{"formula": "wurtzite GaN", "sg": "P63mc", "case": "Zn on Ga's site next to interstitial H, charge 0, C3v symmetry, local vibrational mode: the 2nd highest of 3, 2-fold degenerate", "xc": "PBEsol at r2SCAN's lattice", "remark": "may lie within the host's longitudinal optical band", "harmonic frequency ω [cm-1]": 732}
{"formula": "gas-phase reaction Si(CH3)3(N(CH3)2) + C6H5OH → Si(CH3)3(OC6H5) + HN(CH3)2", "case": "second reactant: a molecular model of a phenolic hydroxyl; surface modeled: an oxidised carbon mask, or a resist", "xc": "r2SCAN-D4//ωB97X-D3(BJ)", "remark": "not checked against measurements", "ΔH_rxn at 298 K [kJ/mol]": -50.0}
{"formula": "t-phase Hf₀.₅Zr₀.₅O₂ (P42/nmc) with 6.25% Sr (cation-site basis) and 3.12% compensating O vacancies (O-site basis)", "case": "epitaxial constraint: polar phase (111), biaxial strain -2%, orientation of lowest energy for this phase, 1 SQS, Hf₁₅Zr₁₅Sr₂O₆₂", "xc": "DFT (PBEsol)", "remark": "not checked against measurements; the tetragonal cell is distorted, and is tetragonal only on average", "computed E_gap (counting any defect levels) [eV]": 3.9}
{"formula": "reaction AlH(Me-amd)* → Al(Me-amd)* + H* on Al/Ir-terminated IrAl(110)", "case": "Me-amd: N,N'-dimethylacetamidinate", "xc": "harmonic transition-state theory on rev-vdW-DF2", "remark": "this method missed its lab check on barriers", "log10 of the reverse reaction rate per site in s⁻¹ at unit coverages and 300 °C": 11.3}
{"formula": "amorphous Si₃N₄ with surface densities of 4.3 NH₂ and 4.3 NH per nm²", "case": "reaction [C5H7O2]* + TiCl4 → Cl* + [C5H7O2]TiCl3 at a full inhibitor layer of acetylacetone (enol) (bound by Hacac + NH2* → C5H7O2* + NH3; 3.4 per nm²), less one molecule per cell,, 1.16 nm² slab cell, gas phase at 10 Pa", "xc": "transition-state theory on r2SCAN+rVV10", "remark": "not checked against measurements; its edge-sharing tetrahedra may be unusually reactive; one patch of a glass that a learned potential made; the slab has a lower form; with estimated vibrations", "log₁₀ of the net reaction rate per surface site (s⁻¹) at 150 °C, side reactions ignored": -21.3, "log₁₀ of the net reaction rate per surface site (s⁻¹) at 250 °C, side reactions ignored": -17.4, "log₁₀ of the net reaction rate per surface site (s⁻¹) at 350 °C, side reactions ignored": -14.8}
{"formula": "amorphous InGaZnO₄ with a low mass density of 4.75 g cm⁻³", "case": "Zn atom (bonded to 4 O; 3.58 Å from the defect) (the higher in coupling of 2 such) at interstitial H (charge -1; as H on metal; nearest metals Ga at 1.7 Å, In at 2.0 Å, In at 2.4 Å, In at 3.2 Å and Ga at 3.4 Å)", "xc": "r2SCAN meta-GGA", "remark": "such values missed their lab check; a learned potential made the glass; usually not the lowest form at this charge", "C_Q (e²qQ/h) of ⁶⁷Zn [MHz]": 23.3, "electric field gradient asymmetry parameter": 0.47}
{"formula": "dicobalt hexacarbonyl tert-butylacetylene adsorbed on Ir(111), with a quarter layer of O in fcc hollows (2×2)", "case": "coverage 0.98 per nm², reacted: split into Co2C10H10O4 (on Ir), CO (on Ir and O) and CO2 (with O from the surface, unbound), 3 Co-C bonds opened and 1 Co-C bond formed", "xc": "vdW-DF2", "remark": "not checked against measurements; other products may be lower", "reaction energy for chemisorption from the gas, with reaction at the surface (negative = exothermic) [eV]": -2.42}
{"formula": "aqueous conversion of [Ge(C3H3O4)(OH)3] (tetrahedral, singlet, ligand bound by 1 carboxyl O, protonated at carboxyl O) to [Ge(C3H2O4)(OH)2(H2O)] (trigonal bipyramidal, singlet, ligand bound by 2 carboxyl O)", "case": "balanced by liquid water; ligand, in any protonation state: malonate", "xc": "LC-ωPBE-D3(BJ)/SMD//B3LYP-D4 with no outer waters", "remark": "not checked against measurements", "standard ΔG at 25 °C [kJ/mol]": 13.9}
{"formula": "Ca single atom on pristine 1T-phase HfS₂ monolayer, free-standing", "xc": "RPBE on r2SCAN+rVV10 geometries", "remark": "not checked against measurements; may not be converged; assumes that the spin changes freely", "cross-layer diffusion barrier starting at the landing site [eV]": 4.88}
{"formula": "Ga₂O₃ in non-crystalline form", "case": "one H2O molecule, bottleneck geometry for a single cell: centre to nearest atom of the empty glass 1.86 Å, shortest guest–glass separation H···O 1.37 Å", "xc": "r2SCAN+rVV10", "remark": "not checked against measurements; a learned potential made the glass; for the intact gas, which may also react with the glass; the gas reacts beyond the saddle; one of the path's saddles is unconfirmed, so the barrier may be too low", "percolation barrier for permeation through the glass, measured from the free gas [eV]": 2.11, "ZPE correction to the activation energy of permeation [eV]": 0.13}
{"formula": "amorphous mixed oxide of indium, gallium and zinc in the atomic proportions 4:2:3", "case": "In atom (bonded to 6 O at 2.16 to 2.24 Å), no defects, quench #3", "xc": "r2SCAN meta-GGA", "remark": "such values missed their lab check, which had only other elements; a learned potential made the glass", "quadrupole coupling constant C_Q of ¹¹⁵In [MHz]": -111, "electric field gradient asymmetry parameter": 0.22}
{"formula": "Ni_5 cluster on monolayer WS₂", "case": "most stable 3D or vertical isomer", "xc": "r2SCAN+rVV10", "smallest Ni-Ni separation within the cluster [Å]": 2.33, "closest contact with a surface S atom [Å]": 2.06, "Q_Bader of the cluster [e]": 1.18, "Hirshfeld-partitioned net spin moment on the supported cluster [Bohr magnetons]": 0.4, "cluster–substrate binding energy excluding the relaxation of the detached cluster (positive = bound) [eV]": 7.72}
{"formula": "Au", "case": "Re at a substitutional site (ReAu)", "xc": "RPBE", "site-projected magnetic moment at the solute, μ_solute [Bohr magnetons]": 1.8, "defect-induced change in total magnetic moment [Bohr magnetons]": 2.2}
{"formula": "(110) surface of silicon with every outermost atom terminated by a single hydrogen atom", "case": "etch step (*Si)(*SiH)2SiH + H2(g) → (*SiH)2SiH2 + *SiH (H2 breaking the Si-Si back bond), periodic slab with a lateral area of 1.25 nm²", "xc": "r2SCAN+rVV10", "remark": "not checked against measurements", "initial-state adsorption energy E_ad (negative for binding) [eV]": -0.02, "E(product) − E(separated reactants) [eV]": 0.41}
{"formula": "gas-phase reaction HfCpCl3 + Si(NH2)(OSiH3)3 → Hf(NH2)Cl3 + Si(OSiH3)3(cyclo[CHCHCHCHCH])", "case": "second reactant: a molecular model of an amino group on oxide; surface modeled: silicon oxynitride", "xc": "ωB97X-D3(BJ)", "r(Hf–C) of the reacting bond in the first reactant [Å]": 2.47, "Mayer bond order in reactant 1 of the Hf–C bond involved in the reaction": 1.82, "Hirshfeld charge of Hf in the first reactant [e]": 0.56, "length of the silicon–nitrogen bond that reacts in the second reactant [Å]": 1.70, "Mayer bond order of the second reactant's reacting silicon–nitrogen bond": 1.31, "reaction-site Si charge in the second reactant from Hirshfeld population analysis [e]": 0.58}
{"formula": "reaction dmbd* + O* → CH3C(CH2)C(CH2)CH2* + OH* on Ru(10-15)", "case": "dmbd: 2,3-dimethylbutadiene", "xc": "rev-vdW-DF2", "C–H distance in the transition state, breaking bond [Å]": 1.48, "H-O separation at the saddle point for the nascent bond [Å]": 1.31, "rigid-slab imaginary frequency at the first-order saddle point, given as a positive number [cm-1]": 1483, "net QTAIM charge on the adsorbate in the transition state [e]": -1.15, "ZPE difference between transition state and initial state [eV]": -0.17}
{"formula": "RhAl", "sg": "Pm-3m", "case": "free-standing 0.21 nm thick (110) film, 1 atomic layer, 300 K, current along [001]", "xc": "PBEsol on rescaled r2SCAN geometries", "remark": "not checked against measurements", "ballistic conductance per width G/W at -0.2 eV relative to the Fermi level [G₀/nm]": 5.10, "ballistic conductance per width G/W at -0.1 eV relative to the Fermi level [G₀/nm]": 4.33, "ballistic conductance per width G/W at +0.1 eV relative to the Fermi level [G₀/nm]": 3.44, "ballistic conductance per width G/W at +0.2 eV relative to the Fermi level [G₀/nm]": 3.02}
{"formula": "gaseous GaH3(NMe3)", "case": "name: trihydrido(trimethylamine)gallium", "xc": "PBE0-D3(BJ)//ωB97X-D3(BJ)", "remark": "not checked against measurements; the ion is at best metastable; a dipole-bound anion wouldn't show in this basis", "adiabatic electron affinity (anion is a weakly bound complex of fragments) [eV]": -0.52}
{"formula": "splitting of molecularly adsorbed N₂ into 2 N adatoms on the Si-terminated PtSi(011) facet (axes ordered b < a < c)", "xc": "RPBE//rev-vdW-DF2", "remark": "not checked against measurements; the surface itself rearranges", "reaction energy with each species adsorbed separately [eV]": 1.86}
{"formula": "gas-phase dissociative electron attachment e⁻ + TaO(OMe) → TaO + OCH3⁻", "xc": "PBE0-D3(BJ)//ωB97X-D3(BJ)", "remark": "not checked against measurements", "thermodynamic threshold energy at 0 K [eV]": 3.20}
{"formula": "Sr-doped monoclinic HfO₂ (P21/c) with Sr on 3.12% of cation sites and charge-compensating vacancies on 1.56% of O sites", "case": "epitaxial constraint: polar phase (111), biaxial strain -2%, orientation of lowest energy for this phase, 1 SQS, Hf₃₁SrO₆₃", "xc": "HSE06 on r2SCAN+rVV10 geometries", "remark": "not checked against measurements; the monoclinic phase is strongly distorted", "total energy relative to the ferroelectric orthorhombic (Pca2_1) film [meV per formula unit]": -12.8}
{"formula": "isolated neutral F–Re atom pair", "case": "lowest state found, impact parameter b = 0, vs. E_cm", "xc": "scalar-relativistic LDA", "remark": "not checked against measurements", "closest-approach distance at 300 eV [Å]": 0.694, "closest-approach distance at 1000 eV [Å]": 0.4967, "closest-approach distance at 3000 eV [Å]": 0.3394}
{"formula": "benzene adsorbed on bare Ge(100), with buckled dimers (p(2×2))", "case": "molecularly adsorbed at 0.78 per nm²", "xc": "rev-vdW-DF2//r2SCAN+rVV10", "remark": "the same calculation in r2SCAN+rVV10 missed its lab check", "E_ads (negative for stable adsorption) [eV]": -0.38}
{"formula": "gaseous Cu(dmap)⁺", "case": "cation of: (1-dimethylamino-2-propoxo)copper", "xc": "ωB97M-V//ωB97X-D3(BJ)", "ground-state multiplicity": 2}
{"formula": "SrSnP", "sg": "P4/nmm, tetragonal", "case": "r²SCAN geometry", "xc": "HSE06 hybrid DFT", "remark": "without dispersion, so weakly bound layers or chains may lie too far apart", "ρλ along the a axis at constant λ [×10⁻¹⁶ Ω m²]": 19.3, "ρ₀λ product along c (constant mean free path approximation) [×10⁻¹⁶ Ω m²]": 100, "constant-mean-free-path ρλ (harmonic mean over the three principal axes) [×10⁻¹⁶ Ω m²]": 26.4}
{"formula": "rocksalt MgO with 3 Mg replaced by Be in a supercell of 16 formula units", "case": "single quasirandom supercell with P1 symmetry at zero stress", "xc": "r2SCAN+rVV10", "remark": "not checked against measurements", "mean distance between magnesium and its coordinating neighbours [Å]": 2.081, "minimum first-shell bond length R_min of Mg [Å]": 1.966, "CN_eff(Mg)": 5.8, "maximum Mg displacement from the ideal position [Å]": 0.16, "mean distance between beryllium and its coordinating neighbours [Å]": 1.610, "minimum first-shell bond length R_min of Be [Å]": 1.559}
{"formula": "La₂TeI₂", "sg": "R3̄m, rhombohedral", "case": "r²SCAN geometry", "xc": "r2SCAN + spin-orbit coupling + Boltzmann transport with a constant relaxation time", "remark": "the same calculation in r2SCAN missed its lab check on Hall coefficients for a constant mean free path; without dispersion, so weakly bound layers or chains may lie too far apart; the mean Hall coefficient's sign depends on the scattering that is assumed; so anisotropic that a polycrystal's value can lie far from the mean; numerically unsure, as it hardly conducts in one direction", "normal Hall coefficient at 295 K (low field along a, negative for n-type conduction) [×10⁻¹⁰ m³/C]": 7.20, "R_H (ordinary, B → 0, B ∥ c, T = 295 K, negative if electron-like) [×10⁻¹⁰ m³/C]": -1.06, "directionally averaged low-field Hall coefficient R_0 at T = 295 K [×10⁻¹⁰ m³/C]": 4.45}
{"formula": "gas-phase dissociation InMe2(NHMe)⁻ → InMe2⁻ + NHMe", "xc": "ωB97M-V//ωB97X-D3(BJ)", "remark": "not checked against measurements", "E_diss at 0 K [eV]": 1.91}
{"formula": "an isolated pair of neutral B and Xe atoms", "case": "lowest electronic state found, relative to the separate atoms", "xc": "scalar-relativistic Hartree-Fock", "remark": "not checked against measurements", "pair potential V(r) at r = 0.45 Å [eV]": 820.6, "pair potential V(r) at r = 0.5 Å [eV]": 622.8, "pair potential V(r) at r = 0.6 Å [eV]": 368.3, "pair potential V(r) at r = 0.7 Å [eV]": 228.4, "pair potential V(r) at r = 0.8 Å [eV]": 149.2, "pair potential V(r) at r = 0.9 Å [eV]": 101.3}
{"formula": "amorphous In-Ga-Zn oxide (In:Ga:Zn = 2:1:1)", "case": "H atom (neighbours Zn at 1.63 Å (which has 3 O), In at 2.09 Å (5 O); nearest O at 2.24 and 2.50 Å; H at 1.94 Å) with the most spin in its sphere at an O vacancy holding two H (charge +1; as two H on metals; the missing O was bonded to 1 In, 1 Ga and 1 Zn; nearest metals Zn at 1.7 Å, Ga at 2.0 Å, In at 2.3 Å, Ga at 2.8 Å and Zn at 3.6 Å)", "xc": "r2SCAN meta-GGA", "remark": "a learned potential made the glass; the structure isn't a minimum in HSE06; this form is never the stable one in HSE06", "spin-up minus spin-down s-electron count in the atomic PAW sphere [electrons]": 0.164}
{"formula": "3C-SiC", "sg": "F-43m", "case": "interstitial H, charge -1, no free-carrier scattering, 1e20 defects/cm³", "xc": "r2SCAN + T-matrix and Boltzmann transport", "remark": "this method missed its lab check on dopants that give free carriers; the defect's scattering is probably a little low; may not be converged in the phonon mesh", "κ_lat at 300 K with boundary scattering (L = 20 nm) [W/(m·K)]": 32.2, "κ_lat at 300 K with boundary scattering (L = 100 nm) [W/(m·K)]": 77.7, "κ_lat at 300 K with boundary scattering (L = 1000 nm) [W/(m·K)]": 159}
{"formula": "amorphous mixed oxide of indium, gallium and zinc in the atomic proportions 1:3:2", "case": "Ga atom (bonded to 4 O; 3.44 Å from the defect) at an O vacancy holding one H (charge -1; as H on metal; the missing O was bonded to 1 In, 1 Ga and 1 Zn; nearest metals Zn at 1.8 Å, In at 2.3 Å, Ga at 2.8 Å, Zn at 3.2 Å and Ga at 3.5 Å)", "xc": "HSE06 on r2SCAN geometries", "remark": "such values missed their lab check; a learned potential made the glass; metals trap two of the electrons, and in HSE06 such forms are almost never as stable as charge +1; includes a lasting rearrangement of the glass; the sign means little, as η is near 1", "C_Q (e²qQ/h) of ⁷¹Ga [MHz]": 6.3}